DFT results

crystal; symmetry; functional; result
monoclinic Cs4SnGeI11Cl; Cm, #8; DFT-r2SCAN; volume per atom 44 Å^3/atom
rhombohedral CsRbO6Cl2; R3m, #160; DFT-PBE; computed VBM–CBM gap 5.4 eV